Hf5Au in P4/mmm; r2SCAN meta-GGA; formation energy -0.18 eV per atom
BaSr2W2O9 in R3m; DFT-LDA; formation energy -3.15 eV per atom
YBi3O4Se2 in Amm2; HSE06 hybrid DFT; formation energy -1.49 eV per atom
ScPtGa in P63/mmc; r²SCAN+SOC; formation energy -1.14 eV per atom
Ga2SeS in P1; rVV10 (remark: doubtful: it relaxed to a cell whose proportions differ from the given one's by over 8%); formation energy -0.65 eV per atom
Rb2ThAu2Se4 in C2/m; r²SCAN+SOC (remark: doubtful: it includes the strain energy of another functional's geometry); formation energy -1.21 eV per atom
MgSnP2 in I-42d; DFT (PBEsol); formation energy -0.29 eV per atom
In2AlP2Sb in P3m1; HSE06 hybrid DFT; formation energy -0.28 eV per atom
Lu2Sn2O7 in Fd-3m; MACE-MPA-0 (machine-learned potential); formation energy -2.76 eV per atom
BaNi2P4 in Immm; rMS-RPBEl; formation energy -0.63 eV per atom
W3NbC4 in Cmm2; HSE06 hybrid DFT; formation energy -0.20 eV per atom
CdPbTeO6 in P312; r²SCAN+rVV10; formation energy -1.16 eV per atom
NbV3C4 in Pmmm; r2SCAN meta-GGA; formation energy -0.57 eV per atom
YAlTe3 in P21/m; SCAN (remark: doubtful: it includes the strain energy of another functional's geometry); formation energy -0.98 eV per atom
Mg3CdS4 in P-43m; PET-MAD-S 1.6 (machine-learned potential); formation energy -1.47 eV per atom
Ag2Ni3Sn2 in R-3m; MACE-MPA-0 (machine-learned potential); formation energy -0.06 eV per atom